First-principles data

Within PET-OMAD-S (machine-learned potential), SnZrBr6 in R-3 is found to have a bulk modulus K of 16 GPa.
monoclinic NbWSe4 in P2/m, no. 10 was studied in rVV10, where its bulk modulus K equals 44 GPa.